First-principles data

- CaRh3B2 (20-21) surface (space group P6/mmm): r²SCAN surface energy γ 1.85 J m-2
- CsLu2Cu3Se5 (010) surface (space group Cmcm): r²SCAN surface energy γ 0.35 J m-2
- Er3Rh3Ga8 (011) surface (space group Immm): r²SCAN surface energy γ 1.39 J m-2
- Fe2CrAl (space group Fm-3m), (111) surface: r²SCAN surface energy γ 2.71 J m-2
- PdSnSe3 (space group C2/m), (001) surface: r²SCAN+rVV10 surface energy γ 0.17 J m-2
- NaLa20Ag3S32 (100) surface (space group I-4): r²SCAN surface energy γ 0.90 J m-2
- Sc5Ge2Sb2 (100) surface (space group Cmce): r²SCAN surface energy γ 0.72 J m-2
- MgCu2-type BaPt2 (100) surface: r²SCAN surface energy γ 0.94 J m-2
- Y2Ni15Cu2 (10-10) surface (space group R-3m): r²SCAN surface energy γ 2.16 J m-2
- MnFe4Ge (010) surface (space group Cmmm): r²SCAN surface energy γ 1.46 J m-2
- Li2BrCl (210) surface (space group P4/mmm): r²SCAN surface energy γ 0.21 J m-2
- IrGa3 (space group P42/mnm), (001) surface: r²SCAN (remark: may be polar) surface energy γ 0.93 J m-2
- LuSb15Br48 (10-1) surface (space group Cm): r²SCAN+rVV10 surface energy γ 0.18 J m-2
- Ti6CO2 (21-31) surface (space group P-31m): GGA-PBEsol surface energy γ 2.20 J m-2
- NiPdTe (110) surface (space group Pnma), no spin: GGA-PBEsol surface energy γ 0.85 J m-2
- LaNi2Al3 (100) surface (space group Cmcm), no spin: r²SCAN surface energy γ 1.53 J m-2